According to r2SCAN+rVV10, EtSH adsorbed on bare anatase TiO2(001) (coverage 0.78 per nm², intact) (remark: the real surface's reconstruction is left out; the surface is metastable, as it has a lower form; at best metastable, as a reacted form is lower in r2SCAN+rVV10; a bond of the surface opens) has a shortest bond from adsorbate S to surface Ti of 2.58 Å and a largest change in d(S–C) from the free to the adsorbed molecule of 0.013 Å.